triclinic C14H14N4O4 (P-1, No. 2), pressure: 1 GPa; GW (G0W0 from PBE); calculated energy gap 4.1 eV
orthorhombic Ba2CdS3 (Pnma, No. 62); PBEsol+D3(BJ); calculated energy gap 2.0 eV
rhombohedral GaB4Sb3P2 (R3m, No. 160); DFT-HSE06; calculated energy gap 0.0 eV
RbMnBiCl6 (P312); DFT-PBEsol; calculated energy gap 2.4 eV
Mn2In3 (P4/m), on the lattice of Ti2In3; HISS; calculated energy gap 0.0 eV
cubic PbTi2GeO6 (Fm-3m, No. 225), pressure: 8 GPa; WC; calculated energy gap 1.7 eV
CdGa4As4Se (R3m), +1% uniaxial strain along [11-20]; DFT-r2SCAN; calculated energy gap 0.7 eV
monoclinic C13H10N4O5 (C2, No. 5), (010) in-plane biaxial strain of +3%, no out-of-plane cell relaxation; HSE06+D3; calculated energy gap 3.0 eV